Computed values

1. rhombohedral BaTiO3 in R3m, interstitial P: DD-RSH-CAM (remark: a lower state may be missing; this method missed its lab check on levels) ZPL for capture of a valence-band hole (initial charge state +2) 4.04 eV, reorganization energy for hole capture by the q = +2 defect 1.23 eV, average phonon energy for hole capture in charge state +2 89 meV, lower limit of the Huang-Rhys parameter for hole capture at q = +2 13.8, classical NMP hole-capture barrier (initial charge state +2) 1.62 eV, photoluminescence peak energy for radiative recombination of a valence-band hole with the defect in charge state +2 2.81 eV
2. luzonite Ga3AlAs4 in P-43m, Fe_Ga center, an ordered alloy: DD-RSH-CAM (remark: this method missed its lab check on levels) zero-phonon transition energy for electron capture by the q = 0 defect 1.40 eV, lattice relaxation energy for electron capture by the 0 charge state 0.11 eV, emission maximum assuming radiative electron capture by a center of charge 0 1.29 eV, emission FWHM at room temperature for electron capture in charge state 0 0.18 eV